Calculated properties

| Compound | Space group | Case | Method | Remark | Result |
|---|---|---|---|---|---|
| beryllium magnesium oxide BeMg₂O₃ | Imm2 | - | DFT-r2SCAN | - | min. optical phonon freq. at Γ (imag. as negative) 215.5 cm⁻¹; mean clamped-ion dielectric constant 2.907; mean long-wavelength refractive index 1.705 |
| WC-type molybdenum phosphide | - | sheared by +0.75% between the [112̄0] and [11̄00] axes | r²SCAN+D3(BJ)-ATM | - | electronic density of states near the Fermi level (within about 0.2 eV) 0.369 states/eV per atom; average Fermi velocity 6.451 10⁵ m/s; polarization-averaged intraband plasma energy 5.534 eV; bulk resistivity × MFP, directional mean 11.44 10⁻¹⁶ Ω m²; energy relative to the unstrained structure 0.306 meV/atom; shear stress 0.907 GPa |
| hafnium ruthenium iridium silicide HfRuIrSi₂ | I4̄m2 | - | DFT (LDA) | without LO-TO splitting | top zone-centre optical mode 580 cm⁻¹ |
| strontium lead selenide Sr₄PbSe₅ | I4/m | - | SOGGA11 | - | enthalpy of formation -1.64 eV per atom |